First-principles data

crystal  case  theory  remark  result
bare TiN(100)  reaction [C6H6N]* + WOCl4 → Cl* + [C6H6N]WOCl3 at a full inhibitor layer of aniline (bound by aniline → C6H6N* + ½ H2; 4.5 per nm²), 1.78 nm² cell, gas at 10 Pa  transition-state theory on optB88-vdW//r2SCAN+rVV10  not checked against measurements; from a constrained structure, not a true saddle; in the adsorbed product the ligand only bridges to the surface; other bonds change too; the top may be a constrained point on the way into the layer; with estimated vibrations  log10 of the reverse rate constant in s⁻¹ (400 °C) 4.5
amorphous HfO$_2$ with 6.7 OH/nm²  (cyclopentadienyl)trimethoxohafnium adsorbed on a full inhibitor layer of acetylacetone (enol) (bound by Hacac + OH* → C5H7O2* + H2O; 3.3 per nm²), less one molecule per cell,, simulation cell cross-section 1.19 nm²  optB88-vdW//r2SCAN+rVV10  not checked against measurements; one patch of a glass that a learned potential made  molecular adsorption energy (negative if bound) -1.09 eV